First-principles data

When iron replacing silicon in SiSe2 (space group No. 15) (1/12 substitution) is calculated with HSE06 (remark: doubtful), the theoretical maximum gap around the Fermi energy is 1.210 eV. As measured, undoped SiSe2 (phase not stated) has a band gap of 2.4 eV.

We ran PBE on selenium replacing sulfur in ZnS (space group No. 156) (1/18 substitution) and found that its energy of substitution is 0.27 eV.

We ran HSEsol on SnMg2GeO6 (space group No. 146) and found that its theoretical band gap is 4.55 eV.

When ordered Mg0.5Cd0.5S (space group No. 166) is calculated with PBE, the formation energy per atom is -0.95 eV per atom.

We ran PBE on Ti2PbSrO6 (space group No. 225) (remark: doubtful) and found that its direction-averaged hole mass mh (harmonic mean) is 1.423 m_e.

We ran MACE-MPA-0+D3(BJ) (machine-learned potential) on a freestanding sheet of 4H-SnS2 (3 layers thick) and found that its energy of cleavage is 0.38 J m-2.

We ran GLLB-SC on the (110) surface of zinc-blende AlP (space group F-43m) (17.5 Å film) and found that its theoretical band gap is 2.33 eV. Experiment gives bulk AlP (zincblende, F-43m) a band gap of 2.45 eV (298 K, indirect).

When Cu substituting for Ag in Li2AgIn (space group F-43m) (1 in 8) is calculated with PBEsol, the length of lattice vector a is 6.456 angstrom, the mean dopant–neighbour distance over the 8 closest atoms is 2.726 angstrom and the ΔV/V (per-atom volumes) is -1.361 %.

When a neutral vacancy on the zirconium sublattice in ZrTe5 (space group No. 63) (cell size N_atoms = 36) is calculated with HSEsol, the theoretical E_gap (HOMO-LUMO) is 0.000 eV.

We ran PBE on Al5GaN4As2 (space group No. 156) and found that its length of lattice vector a is 3.399 angstrom and its lattice parameter c is 17.23 angstrom.

We ran rev-vdW-DF2 on ordered Sc0.6In0.4N (space group No. 71) (remark: doubtful: it includes the strain energy of another functional's geometry) and found that its formation energy per atom is -1.18 eV per atom.

We ran PBE on ordered CdS0.5Se0.5 (space group No. 156) and found that its average volume per atom is 27.9 A^3/atom.